Simulation summary

1. 180° polarization domain wall on (11-20) in wurtzite-structure MgSe, inversion domain boundary of armchair type, +3% equibiaxial strain ⊥ c: HSE06 on r2SCAN+rVV10 geometries (remark: not checked against measurements) domain wall energy density 60.8 mJ/m², E<sub>a</sub> for one-step motion of the whole domain wall, per unit area 66.8 mJ/m²
2. α-quartz SiO<sub>2</sub> (space group P3<sub>2</sub>21), interstitial H complexed with a Hf-on-Si substitution, M<sub>tot</sub> = 1 μ_B at q = 0, M<sub>tot</sub> = 0 μ_B at q = -1, metastable state at q = 0: HSE06 + one-dimensional multiphonon theory (remark: one charge is never the lowest (negative U); one vibration describes it poorly; other routes probably dominate; depends on where the coupling is taken; such values missed their lab check badly, and real capture can be far faster) hole capture cross section by direct multiphonon emission at 300 K for the defect in charge state -1 2e-18 cm², hole capture cross section by direct multiphonon emission at 150 K for the defect in charge state -1 2.4e-18 cm², hole capture cross section by direct multiphonon emission at 450 K for the defect in charge state -1 3e-18 cm², nonradiative hole capture coefficient at 300 K, direct multiphonon emission, for a centre initially in charge state -1 1.1e-11 cm³/s, local Arrhenius activation energy of the cross-section for capturing a hole at charge -1, near 300 K 0.01 eV
3. Cu (space group Fm-3m), free-standing 1.07 nm thick (100) film, 6 atomic layers, with 7.8 F atoms/nm² adsorbed in an ordered layer on the top face: DFT-r2SCAN density of states at the Fermi energy per conductor atom 0.203 states/(eV atom)
4. TiC (space group Fm-3m), W migration by the vacancy mechanism, on Ti's site, paired with a vacancy of Ti: DFT-r2SCAN (remark: not checked against measurements; a lower, disordered structure isn't counted; a lower path may be missing; activation energies built on it missed their lab check) barrier to long-range 3D migration 5.42 eV, energy of the highest solute–vacancy exchange transition state above the lowest-energy solute–vacancy pair 5.37 eV